## third transition state in the aqueous cleavage of the Si-O bond of Si(OSi(OH)3)F2-OSi(OH)3 (a cluster model of SiO2) by acid hydrolysis with H3O⁺, 3 further explicit waters, etchant at 1 mol/L, associative path; at this point: H transfer
B3LYP-D4/C-PCM results
Si-O distance (bond to the leaving group): 1.931 Å
magnitude of the imaginary frequency: 307 cm-1

## reaction Al(iPr-amd)(CH3)* → Al(iPr-amd)* + CH3* on Al-terminated NiAl(100), iPr-amd: N,N'-diisopropylacetamidinate
optB88-vdW//rev-vdW-DF2 results
remark: the same calculation in rev-vdW-DF2 missed its lab check; a much lower path may exist
activation barrier from the adsorbed reactant: 1.20 eV

## elementary step CHCCCHCHO* + O* → CHCCCHCO* + OH* on Ir(100)
RPBE//rev-vdW-DF2 results
activation barrier from the separately adsorbed reactants: 1.22 eV

## RuSi (space group Pm-3m, No. 221), Ta_i migration
PBEsol on r²SCAN geometries results
remark: not checked against measurements
energy of the true interstitial above the lowest form, where it takes a host atom's site: 1.98 eV

## Nb2N (space group P-31m), Cd on N's site, the lowest of the inequivalent sites
DFT (r2SCAN) results
Bader charge of Cd: -1.08 e
magnetic moment of Cd: 0 μB
relaxation volume: 23.4 Å³
shortest Cd-Nb distance: 2.54 Å
shortest Cd-N distance: 3.17 Å

## reaction Rh(MeCp)(chd)(g) + 6 NH3(g) → Rh(s) + C6H6(g) + 6 HCN(g) + 21/2 H2(g), chd: 1,3-cyclohexadiene
ωB97M-V with measured sublimation enthalpies results
remark: this method missed its lab check
reaction enthalpy at 298 K: 10.18 eV

## the gas-phase oxidative addition Rh(hfac)(CO) + HCl → RhH(hfac)Cl(CO), hfac: hexafluoroacetylacetonate
ωB97X-D3(BJ) results
Hirshfeld charge on the Rh in the first reactant: 0.31 e
Cl-H distance (reacting bond in the second reactant): 1.28 Å
Cl-H Mayer bond order (reacting bond in the second reactant): 0.99
Hirshfeld charge on the Cl in the second reactant: -0.13 e

## Si (space group Fd-3m, No. 227), mode I cleavage on (310), one atomic layer split between the two cleavage faces
HSE06 on r²SCAN geometries results
remark: not checked against measurements
relaxed work of separation (both faces together, in the 1×1 cell): 3.30 J/m²

## hexagonal GeO2, Y_Ge–P_Ge, charge 0, C1 symmetry, atom: the defect's P, with 4 O as neighbours
DFT (r2SCAN) results
single-atom (Einstein) wavenumber (stiffest axis, with all other atoms held): 826 cm-1
single-atom (Einstein) wavenumber (middle axis, with all other atoms held): 710 cm-1
single-atom (Einstein) wavenumber (softest axis, with all other atoms held): 694 cm-1

## SiC (space group P63mc, No. 186), C primary knock-on atom (PKA), polytype 4H, PKA site: one of the inequivalent sites, coordination: 4 Si, cell: 192 atoms, 0 K, recoil angle: ~3° to [10-10] and 59° to a bonded neighbor's direction, impact parameter: 0.7 Å to Si at 3.5 Å along the recoil axis, recoil energy: 32.6 eV, one trajectory
r²SCAN molecular dynamics results
kinetic energy of the struck atom (at 270.34 fs): 0.12 eV

## CO/β-Si3N4(10-10) (clean surface), non-dissociative adsorption, θ = 0.76 nm⁻²
r²SCAN+rVV10 results
remark: a bond of the surface opens
net Bader charge on the adsorbate: 0.62 e
vacuum level shift on adsorption: 0.24 eV

## cubic La2O3, W_La center, Wyckoff position 24d, coordinated by 6 O at an average distance of 2.45 Å
DD-RSH-CAM results
remark: a charge may not be stable; a further charge may be stable
lowest stable charge: -2 e